First-principles data

With DFT-HSE06, we obtain for tetragonal intermetallic MgYZn2Ga [I-4m2] a calculated energy gap of 0.0 eV.

Calculations on hexagonal TiClI3 [P6_3mc] (6 GPa) with MACE-MPA-0+D3(BJ) (machine-learned potential) yield a volume of 31 Å^3/atom.

Calculations on monoclinic SrAs3 (strontium arsenide) [C2/m] with RPA@r²SCAN yield a formation enthalpy of -0.7 eV/atom.

Calculations on CaZrIr [P4/nmm] with rSCAN (remark: doubtful: it includes the strain energy of another functional's geometry) yield a formation enthalpy of -0.7 eV/atom.

With r²SCAN+SOC, we obtain for CsZnBiF6 [P312] (remark: doubtful) a hole effective mass mh* harmonically averaged over directions of 5.993 m0.

With TM, we obtain for tetragonal ZrAuGe2 (zirconium gold germanide) [P4/mmm] (remark: doubtful: the k-mesh, or the interpolation on it, may be too coarse) an electronic density of states near the Fermi level (within about 0.2 eV) of 0.407 states/eV per atom.

Calculations on orthorhombic Mo2SiC [Imm2] with OFR2 yield a volume of 12 Å^3/atom.

With DFT-HSE06, we obtain for rhombohedral HfHgSe2 (hafnium mercury selenide) [R-3m] a calculated lowest direct band-gap energy E_dir of 1.023 eV.